Calculated properties

HSE06+SOC gives RhAsP (space group No. 14) an undoped thermopower at 600 K with ∇T along the direction of best electrical conduction of 559 μV K⁻¹, an undoped thermopower at 900 K with ∇T along the direction of best electrical conduction of 381 μV K⁻¹, a thermopower S at 600 K (undoped, direction of second-highest electrical conductivity) of 619 μV K⁻¹, a thermopower S at 900 K (undoped, direction of second-highest electrical conductivity) of 423 μV K⁻¹, an intrinsic thermopower along the third most conductive direction at 600 K of -171 μV K⁻¹ and an intrinsic thermopower along the third most conductive direction at 900 K of -64 μV K⁻¹.
r²SCAN+U predicts that NiTa2O6 (space group P321) (at 300 K) has a 50% quantile of the κL-weighted phonon frequency distribution for a 100 nm grain size of 77 cm⁻¹ and a 90% quantile of the κL-weighted phonon frequency distribution for a 100 nm grain size of 208 cm⁻¹.